[r²SCAN] YPS in Pnma, (100) surface: adsorption energy of NH3 by r2SCAN = -1.11 eV